Calculated properties

SiH4 on Si-terminated TaSi2(10-12) with 3.9 preadsorbed N(CH3)2 per nm² (supercell area of 1.53 nm²) was studied in rev-vdW-DF2 (remark: the layer rearranges into a higher form than its reference, and a lower one may exist), where its net Bader charge on the adsorbate equals -0.60 e, its work function change on adsorption equals 0.14 eV and its highest harmonic wavenumber of the adsorbate equals 2202 cm-1.

CH2OH adsorbed on the (211) face of iridium with an existing adlayer of 1.6 acac/nm² (1.82 nm² cell, acac: acetylacetonate) was studied in rev-vdW-DF2 (remark: the layer has a lower arrangement that the search missed; the search may have missed a lower arrangement of the layer), where its net Bader charge on the adsorbate equals -0.08 e, its work function change on adsorption equals -0.11 eV and its highest harmonic wavenumber of the adsorbate equals 3383 cm-1.

RuO4 on H-precovered Ru(10-15) (14.8 H/nm²) (supercell area of 1.35 nm²) was studied in rev-vdW-DF2 (remark: the layer rearranges into a higher form than its reference, and a lower one may exist; the layer has a lower arrangement that the search missed), where its net Bader charge on the adsorbate equals -2.33 e, its work function change on adsorption equals 0.10 eV and its highest harmonic wavenumber of the adsorbate equals 522 cm-1.

Cu(cyclo[CH2CH2CHCHCH2CHCHCH])(hfac) adsorbed on Al/Cu-terminated η2-CuAl(001) (axes b < c < a) (hfac: hexafluoroacetylacetonate) was studied in rev-vdW-DF2 (remark: close to its periodic image, so may depend on the cell's size), where its net Bader charge on the adsorbate equals -2.81 e, its work function change on adsorption (one adsorbate per 1.48 nm²) equals 0.23 eV and its highest harmonic wavenumber of the adsorbate equals 3094 cm-1.